DFT results

Within HSE06@PBE, a sheet of 3R-molybdenum(IV) selenide (4-layer stack) is found to have a calculated smallest direct gap of 1.954 eV. As measured, bulk MoSe2 (P63/mmc) has a smallest direct gap of 1.55 eV (single crystal, 300 K, A exciton transition energy, exciton binding not added, piezoreflectance).
Within DFT-HSE06, columbite titanium(IV) oxide(001) surface (9.8 Å slab) is found to have a calculated smallest direct gap of 4.057 eV. Experimentally, bulk TiO2 (anatase, I41/amd) has a smallest direct gap of 3.5 eV.